DFT results

With DD-PBE0 on HSE06 geometries, we obtain for the S_C–O_i pair in 4H-silicon carbide (P63mc, No. 186) (4H polytype, charge +1, spin 1/2, on the quasi-cubic site of C, about C1 symmetry, nucleus: O with 3 Si at 1.67 to 1.78 Å, part of the defect, 2.1 Å from the atom with the most spin) (remark: this charge is never the stable one) a ¹⁷O isotropic hyperfine coupling constant of -83.6 MHz, an anisotropic ¹⁷O hyperfine coupling constant b (A∥ = a + 2b) of -20.0 MHz, a ¹⁷O NQCC of 4.66 MHz and a ∫(ρ↑ − ρ↓) dV over the atom's Voronoi cell of 0.118 electrons.